polar orthorhombic (Pca21) ZrO2 with Al on 6.25% of the cation sites and compensating vacancies on 1.56% of the O sites, (111) film at +1% biaxial strain, one quasi-random Zr30Al2O63 cell, uniform polarization reversal with oxygen crossing the cation planes, through Pbcm by GGA-PBEsol (remark: the same calculation in r2SCAN+rVV10 missed its lab check; real films switch at far lower fields) => intrinsic E$_{c}$ from the steepest slope of the path (forward) 15.6 MV/cm, intrinsic E$_{c}$ from the steepest slope of the path (backward) 14.0 MV/cm
polar orthorhombic (Pca21) Hf0.5Zr0.5O2 with Lu on 12.5% of the cation sites and Nb on 12.5% of the cation sites, stress-free, one quasi-random Hf12Zr12Lu4Nb4O64 cell, uniform polarization reversal with the polar and spacer layers swapping roles by GGA-PBEsol (remark: the same calculation in r2SCAN+rVV10 missed its lab check; another path to the same state is lower; real films switch at far lower fields) => intrinsic E$_{c}$ from the steepest slope of the path (forward) 12.7 MV/cm, intrinsic E$_{c}$ from the steepest slope of the path (backward) 13.5 MV/cm
Ta- and N-doped o-Hf$_{0.5}$Zr$_{0.5}$O$_{2}$ (Pca2₁), Ta on 3.12% of cation sites and N on 1.56% of anion sites, zero stress, single Zr$_{16}$Hf$_{15}$TaO$_{63}$N SQS cell, homogeneous polarization switching with polar and spacer layers interchanged by r2SCAN+rVV10 (remark: this method missed its lab check; another path to the same state is lower; real films switch at far lower fields) => intrinsic E$_{c}$ from the steepest slope of the path (forward) 15.8 MV/cm, intrinsic E$_{c}$ from the steepest slope of the path (backward) 15.2 MV/cm
Ce-doped Pca21 HfO$_{2}$, 6.25% of cation sites, with (010)-layered dopants occupying adjacent cation planes in sequence, free of stress, Hf$_{30}$Ce$_{2}$O$_{64}$ per cell, coherent 180° polarization switching through the tetragonal (t) phase by GGA-PBEsol (remark: the same calculation in r2SCAN+rVV10 missed its lab check; real films switch at far lower fields) => intrinsic E$_{c}$ from the steepest slope of the path (forward) 16.4 MV/cm, intrinsic E$_{c}$ from the steepest slope of the path (backward) 16.5 MV/cm
Gd- and F-doped o-HfO$_{2}$ (Pca2₁), Gd on 3.12% of cation sites and F on 1.56% of anion sites, zero stress, single Hf$_{31}$GdO$_{63}$F SQS cell, homogeneous polarization switching with polar and spacer layers interchanged by GGA-PBEsol (remark: the same calculation in r2SCAN+rVV10 missed its lab check; another path to the same state is lower; real films switch at far lower fields) => intrinsic E$_{c}$ from the steepest slope of the path (forward) 16.5 MV/cm, intrinsic E$_{c}$ from the steepest slope of the path (backward) 14.7 MV/cm
polar orthorhombic Pca21 phase of ZrO$_{2}$ in which strontium replaces 6.25% of the cations, filling consecutive cation planes normal to c one at a time, and 3.12% of the oxygen atoms are removed for charge balance, polarization flipped uniformly in a stress-free Zr$_{30}$Sr$_{2}$O$_{62}$ cell, Pbcm route with oxygen moving to the other side of the cation planes by r²SCAN (remark: the same calculation in r2SCAN+rVV10 missed its lab check; real films switch at far lower fields) => intrinsic E$_{c}$ from the steepest slope of the path (forward) 16.0 MV/cm, intrinsic E$_{c}$ from the steepest slope of the path (backward) 16.1 MV/cm
polar orthorhombic ZrO$_{2}$ (space group 29) with cation-site Mn at 9.38% and compensating O vacancies on 4.69% of the O sublattice, σ = 0, Zr$_{29}$Mn$_{3}$O$_{61}$ SQS (one configuration), homogeneous P reversal through P4_2/nmc by r²SCAN (remark: the same calculation in r2SCAN+rVV10 missed its lab check; a more distorted form of the stress-free polar phase is lower; probably an upper bound; an electronic state is unsure; the tetragonal structure is no minimum here, so the path may pass by others; real films switch at far lower fields) => intrinsic E$_{c}$ from the steepest slope of the path (forward) 5.1 MV/cm, intrinsic E$_{c}$ from the steepest slope of the path (backward) 3.4 MV/cm
Y,Ta-codoped polar orthorhombic ZrO$_{2}$ (Pca2₁) with 3.12% Y and 3.12% Ta on the cation sites, stress-free, one Zr$_{30}$YTaO$_{64}$ SQS, homogeneous ferroelectric reversal, oxygen shifting across the cation planes via the Pbcm phase by LDA (remark: the same calculation in r2SCAN+rVV10 missed its lab check; real films switch at far lower fields) => intrinsic E$_{c}$ from the steepest slope of the path (forward) 14.6 MV/cm, intrinsic E$_{c}$ from the steepest slope of the path (backward) 14.9 MV/cm
Ti-alloyed polar Pca2₁ ZrO$_{2}$ with Ti on 6.25% of cation sites, (111)-oriented film at +2% epitaxial strain, biaxial, one Zr$_{30}$Ti$_{2}$O$_{64}$ special quasirandom structure, uniform switching in which polar layers become spacers and vice versa by LDA (remark: the same calculation in r2SCAN+rVV10 missed its lab check; real films switch at far lower fields) => intrinsic E$_{c}$ from the steepest slope of the path (forward) 6.9 MV/cm, intrinsic E$_{c}$ from the steepest slope of the path (backward) 6.9 MV/cm
Ca-Ta co-doped wurtzite AlN with 8.33% Ca and 4.17% Ta on the cation sites, zero stress, single Al$_{42}$Ca$_{4}$Ta$_{2}$N$_{48}$ SQS, homogeneous polarization switching via the nonpolar h-BN-like phase by LDA (remark: the same calculation in r2SCAN+rVV10 missed its lab check; real films switch at far lower fields) => intrinsic E$_{c}$ from the steepest slope of the path (forward) 20.8 MV/cm, intrinsic E$_{c}$ from the steepest slope of the path (backward) 21.1 MV/cm
polar orthorhombic (Pca21) HfO2 with Ca on 3.12% of the cation sites and compensating vacancies on 1.56% of the O sites, (001) film at -1% biaxial strain, one quasi-random Hf31CaO63 cell, uniform polarization reversal with oxygen crossing the cation planes, through Pbcm by LDA (remark: the same calculation in r2SCAN+rVV10 missed its lab check; real films switch at far lower fields) => intrinsic E$_{c}$ from the steepest slope of the path (forward) 22.9 MV/cm, intrinsic E$_{c}$ from the steepest slope of the path (backward) 21.5 MV/cm
Hf$_{0.5}$Zr$_{0.5}$O$_{2}$ (polar orthorhombic, Pca2_1) co-doped with La on 3.12% and Ga on 3.12% of cation sites, with charge-compensating vacancies on 1.56% of the O sublattice, σ = 0, Hf$_{15}$Zr$_{15}$LaGaO$_{63}$ SQS (one configuration), homogeneous P reversal through P4_2/nmc by LDA (remark: the same calculation in r2SCAN+rVV10 missed its lab check; the tetragonal structure is distorted; real films switch at far lower fields) => intrinsic E$_{c}$ from the steepest slope of the path (forward) 20.4 MV/cm, intrinsic E$_{c}$ from the steepest slope of the path (backward) 11.3 MV/cm
polar orthorhombic HfO$_{2}$ (space group 29) with cation-site Y at 12.5% and compensating O vacancies on 3.12% of the O sublattice, stress-free, one Hf$_{28}$Y$_{4}$O$_{62}$ SQS, homogeneous ferroelectric reversal, oxygen shifting across the cation planes via the Pbcm phase by r²SCAN (remark: the same calculation in r2SCAN+rVV10 missed its lab check; real films switch at far lower fields) => intrinsic E$_{c}$ from the steepest slope of the path (forward) 23.9 MV/cm, intrinsic E$_{c}$ from the steepest slope of the path (backward) 30.7 MV/cm
Ce-alloyed polar Pca2₁ Hf$_{0.5}$Zr$_{0.5}$O$_{2}$ with Ce on 3.12% of cation sites, zero stress, single Zr$_{16}$Hf$_{15}$CeO$_{64}$ SQS cell, homogeneous polarization switching with polar and spacer layers interchanged by GGA-PBEsol (remark: the same calculation in r2SCAN+rVV10 missed its lab check; another path to the same state is lower; real films switch at far lower fields) => intrinsic E$_{c}$ from the steepest slope of the path (forward) 16.0 MV/cm, intrinsic E$_{c}$ from the steepest slope of the path (backward) 16.1 MV/cm
polar orthorhombic (Pca21) ZrO2 with Co on 6.25% of the cation sites and compensating vacancies on 3.12% of the O sites, stress-free, one quasi-random Zr30Co2O62 cell, uniform polarization reversal through the tetragonal structure by LDA (remark: the same calculation in r2SCAN+rVV10 missed its lab check; probably an upper bound; real films switch at far lower fields) => intrinsic E$_{c}$ from the steepest slope of the path (forward) 6.5 MV/cm, intrinsic E$_{c}$ from the steepest slope of the path (backward) 6.0 MV/cm
polar orthorhombic Hf$_{0.5}$Zr$_{0.5}$O$_{2}$ (space group 29) with cation-site Y at 6.25% and compensating O vacancies on 1.56% of the O sublattice, film orientation (111), biaxial strain +1%, one Hf$_{15}$Zr$_{15}$Y$_{2}$O$_{63}$ SQS, switching path: uniform, via tetragonal by r2SCAN+rVV10 (remark: this method missed its lab check; real films switch at far lower fields) => intrinsic E$_{c}$ from the steepest slope of the path (forward) 10.4 MV/cm, intrinsic E$_{c}$ from the steepest slope of the path (backward) 8.4 MV/cm
polar orthorhombic (Pca21) HfO2 with Sn on 6.25% of the cation sites and uncompensated vacancies on 1.56% of the O sites, stress-free, one quasi-random Hf30Sn2O63 cell, uniform polarization reversal with oxygen crossing the cation planes, through Pbcm by GGA-PBEsol (remark: the same calculation in r2SCAN+rVV10 missed its lab check; real films switch at far lower fields) => intrinsic E$_{c}$ from the steepest slope of the path (forward) 16.0 MV/cm, intrinsic E$_{c}$ from the steepest slope of the path (backward) 17.2 MV/cm
Mg-Nb co-doped wurtzite GaN with 4.17% Mg and 2.08% Nb on the cation sites, zero stress, single Ga$_{45}$Mg$_{2}$NbN$_{48}$ SQS, homogeneous polarization switching via the nonpolar h-BN-like phase by LDA (remark: the same calculation in r2SCAN+rVV10 missed its lab check; real films switch at far lower fields) => intrinsic E$_{c}$ from the steepest slope of the path (forward) 36.9 MV/cm, intrinsic E$_{c}$ from the steepest slope of the path (backward) 37.0 MV/cm
La- and F-doped o-ZrO$_{2}$ (Pca2₁), La on 3.12% of cation sites and F on 1.56% of anion sites, stress-free, one Zr$_{31}$LaO$_{63}$F SQS, homogeneous ferroelectric reversal, oxygen shifting across the cation planes via the Pbcm phase by r²SCAN (remark: the same calculation in r2SCAN+rVV10 missed its lab check; real films switch at far lower fields) => intrinsic E$_{c}$ from the steepest slope of the path (forward) 14.1 MV/cm, intrinsic E$_{c}$ from the steepest slope of the path (backward) 14.1 MV/cm
Ge-alloyed polar Pca2₁ ZrO$_{2}$ with Ge on 6.25% of cation sites, σ = 0, Zr$_{30}$Ge$_{2}$O$_{64}$ SQS (one configuration), homogeneous P reversal through P4_2/nmc by r²SCAN (remark: the same calculation in r2SCAN+rVV10 missed its lab check; real films switch at far lower fields) => intrinsic E$_{c}$ from the steepest slope of the path (forward) 8.6 MV/cm, intrinsic E$_{c}$ from the steepest slope of the path (backward) 6.9 MV/cm
polar orthorhombic HfO$_{2}$ (space group 29) with cation-site Sr at 3.12% and compensating O vacancies on 1.56% of the O sublattice, (111)-oriented film at -3% epitaxial strain, biaxial, one Hf$_{31}$SrO$_{63}$ special quasirandom structure, uniform switching in which polar layers become spacers and vice versa by GGA-PBEsol (remark: the same calculation in r2SCAN+rVV10 missed its lab check; real films switch at far lower fields) => intrinsic E$_{c}$ from the steepest slope of the path (forward) 11.4 MV/cm, intrinsic E$_{c}$ from the steepest slope of the path (backward) 14.8 MV/cm
HfO$_{2}$ (polar orthorhombic, Pca2_1) co-doped with Al on 3.12% and Sc on 3.12% of cation sites, with charge-compensating vacancies on 1.56% of the O sublattice, σ = 0, Hf$_{30}$AlScO$_{63}$ SQS (one configuration), homogeneous P reversal through P4_2/nmc by r2SCAN+rVV10 (remark: this method missed its lab check; real films switch at far lower fields) => intrinsic E$_{c}$ from the steepest slope of the path (forward) 16.4 MV/cm, intrinsic E$_{c}$ from the steepest slope of the path (backward) 12.9 MV/cm
polar orthorhombic ZrO$_{2}$ (space group 29) with cation-site Gd at 6.25% and compensating O vacancies on 1.56% of the O sublattice, film orientation (001), biaxial strain -1%, one Zr$_{30}$Gd$_{2}$O$_{63}$ SQS, switching path: uniform, via tetragonal by GGA-PBEsol (remark: the same calculation in r2SCAN+rVV10 missed its lab check; real films switch at far lower fields) => intrinsic E$_{c}$ from the steepest slope of the path (forward) 6.8 MV/cm, intrinsic E$_{c}$ from the steepest slope of the path (backward) 5.0 MV/cm
polar orthorhombic (Pca21) Hf0.5Zr0.5O2 with La on 6.25% of the cation sites and compensating vacancies on 1.56% of the O sites, (001) film at +3% biaxial strain, one quasi-random Hf15Zr15La2O63 cell, uniform polarization reversal with oxygen crossing the cation planes, through Pbcm by LDA (remark: the same calculation in r2SCAN+rVV10 missed its lab check; real films switch at far lower fields) => intrinsic E$_{c}$ from the steepest slope of the path (forward) 15.2 MV/cm, intrinsic E$_{c}$ from the steepest slope of the path (backward) 14.6 MV/cm
polar orthorhombic (Pca21) HfO2 with Ba on 3.12% of the cation sites and compensating vacancies on 1.56% of the O sites, (111) film at +1% biaxial strain, one quasi-random Hf31BaO63 cell, uniform polarization reversal with the polar and spacer layers swapping roles by r²SCAN (remark: the same calculation in r2SCAN+rVV10 missed its lab check; real films switch at far lower fields) => intrinsic E$_{c}$ from the steepest slope of the path (forward) 11.5 MV/cm, intrinsic E$_{c}$ from the steepest slope of the path (backward) 9.6 MV/cm
Ce-alloyed polar Pca2₁ Hf$_{0.5}$Zr$_{0.5}$O$_{2}$ with Ce on 6.25% of cation sites, film orientation (111), biaxial strain +1%, one Hf$_{15}$Zr$_{15}$Ce$_{2}$O$_{64}$ SQS, switching path: uniform, via tetragonal by LDA (remark: the same calculation in r2SCAN+rVV10 missed its lab check; real films switch at far lower fields) => intrinsic E$_{c}$ from the steepest slope of the path (forward) 11.0 MV/cm, intrinsic E$_{c}$ from the steepest slope of the path (backward) 10.6 MV/cm
HfO$_{2}$ in the polar orthorhombic Pca2_1 phase, (111) film, ε$_{biax}$ = +1%, homogeneous ferroelectric switching, oxygen-crossing path, Pbcm intermediate structure by GGA-PBEsol (remark: the same calculation in r2SCAN+rVV10 missed its lab check; real films switch at far lower fields) => intrinsic E$_{c}$ from the steepest slope of the path (forward) 18.4 MV/cm, intrinsic E$_{c}$ from the steepest slope of the path (backward) 18.3 MV/cm
Ga-substituted wurtzite AlN (83.3% cation-site substitution), zero stress, single Ga$_{40}$Al$_{8}$N$_{48}$ SQS, homogeneous polarization switching via the nonpolar h-BN-like phase by r2SCAN+rVV10 (remark: this method missed its lab check; real films switch at far lower fields) => intrinsic E$_{c}$ from the steepest slope of the path (forward) 42.5 MV/cm, intrinsic E$_{c}$ from the steepest slope of the path (backward) 42.4 MV/cm
wurtzite AlN with Er on 16.7% of the cation sites, stress-free, one quasi-random Al40Er8N48 cell, uniform polarization reversal through the layered hexagonal structure by r²SCAN (remark: the same calculation in r2SCAN+rVV10 missed its lab check; real films switch at far lower fields) => intrinsic E$_{c}$ from the steepest slope of the path (forward) 28.1 MV/cm, intrinsic E$_{c}$ from the steepest slope of the path (backward) 27.8 MV/cm
Sn-alloyed polar Pca2₁ ZrO$_{2}$ with Sn on 25% of cation sites, σ = 0, Zr$_{24}$Sn$_{8}$O$_{64}$ SQS (one configuration), homogeneous P reversal through P4_2/nmc by LDA (remark: the same calculation in r2SCAN+rVV10 missed its lab check; real films switch at far lower fields) => intrinsic E$_{c}$ from the steepest slope of the path (forward) 10.3 MV/cm, intrinsic E$_{c}$ from the steepest slope of the path (backward) 7.3 MV/cm
Si-doped polar orthorhombic (Pca2_1) HfO$_{2}$ with Si on 6.25% of cation sites, the dopants filling adjacent cation planes normal to the polar phase's c axis in turn, mechanically free Hf$_{30}$Si$_{2}$O$_{64}$ cell, single-domain switching, spacer layers turning polar and polar layers nonpolar by LDA (remark: the same calculation in r2SCAN+rVV10 missed its lab check; another path to the same state is lower; real films switch at far lower fields) => intrinsic E$_{c}$ from the steepest slope of the path (forward) 18.5 MV/cm, intrinsic E$_{c}$ from the steepest slope of the path (backward) 18.2 MV/cm
polar orthorhombic (Pca21) Hf0.25Zr0.75O2 with Ce on 3.12% of the cation sites, stress-free, one quasi-random Zr24Hf7CeO64 cell, uniform polarization reversal with the polar and spacer layers swapping roles by GGA-PBEsol (remark: the same calculation in r2SCAN+rVV10 missed its lab check; another path to the same state is lower; real films switch at far lower fields) => intrinsic E$_{c}$ from the steepest slope of the path (forward) 15.9 MV/cm, intrinsic E$_{c}$ from the steepest slope of the path (backward) 15.8 MV/cm